Computed values

Hf2Zr2Se7Te in No. 6 was studied in r2SCAN+D3(BJ), where its mean atomic volume equals 26.2 Å^3/atom.
BeCu2GeTe4 in No. 121 was studied in r2SCAN+SOC, where its formation energy per atom equals -0.18 eV atom⁻¹.
Within r2SCAN meta-GGA, Ag7Sn in No. 225 is found to have a mean atomic volume of 18.0 Å^3/atom.
Within DFT-LDA, Ba8Sb3P in Amm2 is found to have a calculated bandgap of 0.00 eV.
Within HSE03, 2H-VSe2 in P63/mmc is found to have a calculated bandgap of 0.51 eV.
Hf2NbC2N in No. 107 (on the lattice of Hf2ZrC2N) was studied in DFT-LDA, where its density of states N(E) averaged over approximately EF ± 0.2 eV equals 0.306 states/eV per atom.
Ir4PdAuZn6 in No. 139 (+2% uniaxial strain along [001]) was studied in HSE06 hybrid DFT, where its calculated bandgap equals 0.00 eV.
Ti3Sn in No. 221 (+0.5% uniaxial strain along [111]) was studied in PET-MAD-S 1.6 (machine-learned potential), where its mean atomic volume equals 18.0 Å^3/atom.